Calculated properties

| formula | theory | remark | minimum energy thermochemically required for the reaction at 0 K [eV] |
|---|---|---|---|
| gas-phase dissociative electron attachment e⁻ + TeHMe → TeH + CH3⁻ | PBE0-D3(BJ)//ωB97X-D3(BJ) | not checked against measurements | 2.28 |
| I⁻ production by DEA to gas-phase ZnHI with ZnH as the neutral fragment | PBE0-D3(BJ)//ωB97X-D3(BJ) | not checked against measurements | 0.43 |
| gas-phase ion-pair formation e⁻ + MoO(OEt) → Mo(OEt)⁺ + O⁻ + e⁻ | ωB97M-V//ωB97X-D3(BJ) | not checked against measurements | 12.16 |
| the gas-phase dissociative electron attachment e⁻ + GeHF → GeH⁻ + F | PBE0-D3(BJ)//ωB97X-D3(BJ) | not checked against measurements | 3.93 |
| the gas-phase dissociative electron attachment e⁻ + InMe2(GeH3) → InMe(GeH3)⁻ + CH3 | r²SCAN-D4//ωB97X-D3(BJ) | not checked against measurements | 0.68 |
| Br⁻ production by DEA to gas-phase SbOBr3 with SbOBr2 as the neutral fragment | PBE0-D3(BJ)//ωB97X-D3(BJ) | not checked against measurements | -1.13 |
| gas-phase dissociative electron attachment e⁻ + MgH(OMe) → MgH⁻ + OCH3 | CCSD(T)//ωB97X-D3(BJ) | not checked against measurements | 3.40 |
| gas-phase ion-pair formation e⁻ + TaCl3(OtBu) → TaCl2(OtBu)⁺ + Cl⁻ + e⁻ | r²SCAN-D4//ωB97X-D3(BJ) | not checked against measurements | 7.37 |